tetragonal Co2 Fe2 Ga1 In1 Ti2 (P4̄m2); DFT-r2SCAN; mean interband ε″ (800–2500 nm): 39
HfZrNi2Cu2Al2 (P-4m2); DFT-r2SCAN; zz component of the Hf electric-field-gradient tensor in its principal axis system: 1.28 ×10²¹ V/m²; EFG asymmetry parameter η at the Hf site: 0.00; Hf quadrupolar coupling magnitude: 104 MHz; highest ν_NQR(Hf): 22.4 MHz; zz component of the Zr electric-field-gradient tensor in its principal axis system: -0.39 ×10²¹ V/m²; EFG asymmetry parameter η at the Zr site: 0.00
monoclinic lanthanum titanium oxide LaTi₃O₇ (P2₁/m); r2SCAN+U; zz component of the La electric-field-gradient tensor in its principal axis system: 18.5 ×10²¹ V/m²; EFG asymmetry parameter η at the La site: 0.94; La quadrupolar coupling magnitude: 92.2 MHz; highest ν_NQR(La): 17.9 MHz
triclinic C₁₃H₁₀BrN₃O₂ (P1̄); r2SCAN+rVV10; energy separation ΔE to the next valence band: 0.00 eV